γ-CsPbI₃ [No. 62], +1% biaxial strain in the (001) plane / HSE06 / longest distance from Cs to its first shell of neighbours 4.579 Å / strain normal to the (001) plane -0.839 %
rhombohedral As2 Be1 Cs2 Rb2 [No. 166] / r2SCAN (remark: doubtful) / static dielectric constant 8.3
orthorhombic Mg5 S1 Se4 [No. 71], +1.2% uniaxial strain along [010] / HSE06 / calculated band gap 2.67 eV
Mo5Pt3 [Cmmm] / PBEsol / density of states within about 0.2 eV of the Fermi level 0.734 states/eV per atom / shear modulus (Hill average) 139.5 GPa / Young's modulus (Hill average) 361.7 GPa / Poisson's ratio (Hill average) 0.296 / longitudinal speed of sound in a polycrystal 5.722 km/s / transverse speed of sound in a polycrystal 3.078 km/s
Li6AsBi [P-6m2] / r2SCAN / formation energy -0.72 eV/atom
monoclinic Ba1 S1 Se3 Sr5 Te2 [No. 8] / r2SCAN / formation energy -2.26 eV/atom
rhombohedral Br6 Cd1 Li2 Pb1 [No. 146] / PET-OMat-S (machine-learned potential) / shear modulus (Hill average) 7.88 GPa / Young's modulus (Hill average) 21.08 GPa / elastic constant C11 34.13 GPa / elastic constant C12 17.54 GPa / elastic constant C13 14.68 GPa / elastic constant C33 33.56 GPa
trigonal Pb5 Se6 Sn1 [No. 162] / r2SCAN (remark: without LO-TO splitting) / highest zone-center phonon frequency 147 cm-1